MnRhO2(SeO3) (space group P-1) was studied in r2SCAN+U+rVV10, where its E_form equals -1.19 eV/atom. Within PBEsol, FePtSi2 (space group Pmc2_1) is found to have an E_form of -0.64 eV/atom. Within r2SCAN+rVV10, Ag3RuCl6 (space group P-31c) is found to have an E_form of -0.70 eV/atom. Within r2SCAN, RhRu2O6 (space group P2_1/c) is found to have an E_form of -1.13 eV/atom. Within r2SCAN+rVV10, Ga2Se (gallium(I) selenide) (space group Pc) is found to have an E_form of -0.39 eV/atom. Mg2Ti3 (space group C2/m) (no spin) was studied in r2SCAN, where its E_form equals 0.04 eV/atom. Mn2Rh2C (space group P4/mmm) was studied in r2SCAN, where its E_form equals -0.18 eV/atom. Within r2SCAN+U, Cu6B12O25 (space group P1) is found to have an E_form of -2.07 eV/atom. Within r2SCAN+U, NbV2O6 (space group P21/c) is found to have an E_form of -2.71 eV/atom. Within r2SCAN+U, Cu2SnO4 (space group I41/amd) is found to have an E_form of -1.16 eV/atom. Within r2SCAN, GaTiN2 (space group P3m1) is found to have an E_form of -1.23 eV/atom. Within r2SCAN, MnAuSi2 (space group P4/mmm) is found to have an E_form of -0.12 eV/atom. BaPdSc2O6 (space group P6_3/mcm) was studied in r2SCAN, where its E_form equals -2.71 eV/atom. NiAl3Ge3 (space group P-3m1) was studied in r2SCAN, where its E_form equals -0.19 eV/atom. Within r2SCAN, BaZnO (space group P4/nmm) is found to have an E_form of -1.82 eV/atom. Within r2SCAN+rVV10, Cr2IrSe5 (space group Pnma) is found to have an E_form of -0.62 eV/atom. Within r2SCAN+U, TiTcO4 (space group C2/m) is found to have an E_form of -2.52 eV/atom. YNiRuIrPdZn (space group P2_1/c) was studied in r2SCAN, where its E_form equals -0.46 eV/atom. Within r2SCAN, defect chalcopyrite zinc thiogallate (space group I-4) is found to have an E_form of -0.89 eV/atom. PtGaAlO5 (space group P-1) was studied in r2SCAN, where its E_form equals -1.87 eV/atom. Cs2BaU2O7 (space group I4/mmm) was studied in r2SCAN+U, where its E_form equals -3.17 eV/atom. Within r2SCAN, LaScN2 (space group C2/m) is found to have an E_form of -1.77 eV/atom. Within r2SCAN, Mn2PtAl (space group I-4m2) is found to have an E_form of -0.63 eV/atom. Within r2SCAN, CrRu3 (space group P6_3/mmc) (no spin) is found to have an E_form of 0.09 eV/atom.